formula & space group & case & functional & substitution energy [eV] \\
\hline
In$_3$Ga$_4$AlN$_8$ & No. 160 & substitutional Hg impurity at the In site (site 2 of 3), site fraction 1/9 & GGA-PBEsol & 2.88 \\